Simulation summary

PBE+D3(BJ) run on trigonal MoS8TaW2 (space group P3m1, no. 156), under uniaxial strain of +3% in the [1-100] direction, other dimensions fixed finished: mean density of states in a window of roughly ±0.4 eV centred on EF = 0.174 states/eV per atom, E_strain = 10.67 meV per atom, uniaxial normal stress (compression negative) = 6.404 GPa
LDA run on BN (space group P63/mmc), started as NiAs type finished: ΔHf = 0.13 eV/atom [experiment: BN (phase not stated): formation enthalpy = -254.1 kJ/mol (298 K)]
PBEsol run on rhombohedral MnPbSTe (space group R3m, no. 160) (remark: not the ground state) finished: maximum spin magnetic moment on a single atom = 4.202 Bohr magnetons
PW91 run on tetragonal niobium arsenide (space group I41md, no. 109), +2% (110) biaxial strain finished: E_strain = 14.95 meV per atom, mean in-plane stress (negative in compression) = 6.691 GPa